Simulation summary

ordered PdGeS2Te0.5Se0.5 (#8) / GLLB-SC / electron effective mass m*: 0.38 m₀
ordered Ta1.75Nb0.25N (#156), neutral tantalum vacancy (site 1 of 7), 48-site supercell, all Δμ = 0 relative to the elemental phases / DFT (PBEsol) / defect formation enthalpy ΔHf: 2.80 eV
Heusler TiCu2Al, gallium substituting for titanium, Ga doping level: 25% / SCAN / density of states N(E) averaged over approximately EF ± 0.4 eV: 0.394 states/eV per atom
Ta3AgAu (I4mm) / vdW-DF3-opt1 / volume: 17.3 Å3/atom
Rb2LiAlF6 (P-3m1), (11-20) surface, 8.8 Å film / sX-LDA / calculated Eg^dir: 7.862 eV
Ca2Rh3Al (#166), neutral rhodium-on-aluminum antisite defect, 24-site supercell, all Δμ = 0 relative to the elemental phases / rev-vdW-DF2 (remark: doubtful: it includes the strain energy of another functional's geometry) / defect formation enthalpy ΔHf: 1.37 eV
Ca2Ni (#63) / DFT (PBEsol) / volume: 27.0 Å3/atom
RuCu2Al6(11-20) surface (#164), 8.1-Å-thick slab / HSE06 hybrid DFT / calculated energy band gap: 0.00 eV
FePd9Sn2 (#123), neutral palladium vacancy (site 3 of 4), cell size N_atoms = 24 / r2SCAN meta-GGA / density of states N(E) averaged over approximately EF ± 0.4 eV: 0.544 states/eV per atom / spin polarization ratio near the Fermi energy: -17.92 % / M_tot per cell: 9.114 μB / largest local spin magnetic moment μ_spin: 3.550 μB
ZrTaMo2S8 (#187) / HSE06+D3(BJ) / density of states N(E) averaged over approximately EF ± 0.4 eV: 0.209 states/eV per atom
LaPt2PdSi2 (P-3m1) / r2SCAN+SOC / density of states N(E) averaged over approximately EF ± 0.2 eV: 0.377 states/eV per atom
ordered Hf0.25Zr1.75N2O (#44) / DFT (PBEsol) (remark: doubtful: it relaxed to a cell whose proportions differ from the given one's by over 8%) / formation energy from the elements: -2.19 eV atom⁻¹
Sc5ZrIn4 (P4/mmm), neutral Sc vacancy (site 2 of 3), 40-atom cell / r2SCAN+D3(BJ) / density of states N(E) averaged over approximately EF ± 0.4 eV: 0.769 states/eV per atom
NaLi4NBr2 (#166) / HSE06 hybrid DFT / a-axis length: 3.813 Å / c lattice constant: 31.45 Å / mass density: 2.824 g cm⁻³ / average nearest-neighbour interatomic distance: 2.283 Å / shortest interatomic distance: 1.884 Å
ordered Sn0.25Ge0.75Se0.75Te0.25 (#160), antimony substituting for tin, 1/4 substitution / DFT (PBEsol) / calculated width of the largest electronic gap close to EF: 0.205 eV / calculated gap between the highest occupied and lowest unoccupied levels: 0.000 eV
MgLa2SiO6 (#87), lithium substituting for magnesium, 1/4 substitution / HSE06 hybrid DFT / calculated width of the largest electronic gap close to EF: 4.856 eV / calculated gap between the highest occupied and lowest unoccupied levels: 0.000 eV
LaRhGe(11-20) surface (#194), 8.5-Å-thick slab / HSE06 hybrid DFT / density of states N(E) averaged over approximately EF ± 0.2 eV: 0.402 states/eV per atom
Sr2Pt2In(010) surface (#15), 8.9-Å-thick slab / r2SCAN meta-GGA / work function: 3.06 eV
NbWAlC (#164), neutral carbon vacancy (next to 6 W), 32-site supercell, all Δμ = 0 relative to the elemental phases / PET-OMat-S (machine-learned potential) / defect formation enthalpy ΔHf: -0.14 eV
ordered Hf0.6Zr0.4Se2, nanosheet / MS1 / ionisation energy: 5.67 eV
Zr4GaSnC2(11-20) surface (#187), 8.3-Å-thick slab / HSE12s / calculated energy band gap: 0.00 eV
Cs2SiH6 (#225) / PET-MAD-S 1.6 (machine-learned potential) / formation energy from the elements: -0.25 eV atom⁻¹
Rh2Co3 (#166) / optPBE-vdW / net magnetization: 1.23 μB/atom
Nb4W5(100) surface (#139), 4.8-Å-thick slab / DFT (PBEsol) / density of states N(E) averaged over approximately EF ± 0.2 eV: 1.466 states/eV per atom
KLaTi2O6 (#12), sulfur substituting for oxygen (4-fold site), 1/18 substitution / HSE06 hybrid DFT / energy of substitution: 2.80 eV
CuAsO4 (#15) / vdW-DF-cx / calculated width of the largest electronic gap close to EF: 0.861 eV / calculated gap between the highest occupied and lowest unoccupied levels: 0.861 eV
Mo2C(010) surface (#58), 10.4-Å-thick slab / HISS / work function: 3.69 eV [measured: Mo2C (phase not stated): work function 4.74 eV]
NiWO4 (P2/c), Sb substituting for Ni, 1 in 4 / AM05 (remark: not the ground state; doubtful: it includes the strain energy of another functional's geometry) / energy of substitution: 0.24 eV
quartz-type GeO2(10-11) surface, 3.4-Å-thick slab / HSE06 hybrid DFT / calculated energy band gap: 2.14 eV [measured: bulk GeO2 (hexagonal, quartz type, P3121): band gap 6.6 eV]
IrCoGe2 (P4/mmm), (110) surface, 4.1 Å film / DFT-LDA / calculated energy band gap: 0.00 eV
CsNa2Li3Bi2 (P3m1) / DFT (PBEsol) / formation energy from the elements: -0.41 eV atom⁻¹
TlPbBr3 (Cmcm), Cl substituting for Br (2-fold site), 1 in 18 / HSE06 hybrid DFT / a-axis length: 4.422 Å / length of lattice vector b: 14.56 Å / c lattice constant: 11.20 Å / ⟨d⟩ from the doped site to its 2 NNs: 2.892 Å / relative variation of the volume per atom: -0.477 %